HfPd9Ga2 in P4/mmm, #123; r²SCAN; D(EF) with spin-orbit interaction 0.56 per eV per atom
CsK2CuO2 in I4/mmm, #139; r²SCAN; E_form -1.2 eV atom⁻¹
K2AgIrBr6 in R-3; r2SCAN+rVV10; me* 0.67 mₑ
Na3Bi2UTe6 in C2/m, #12; r2SCAN+rVV10; magnitude of the spin contribution to the uranium magnetic moment in the presence of SOC 2.59 Bohr magnetons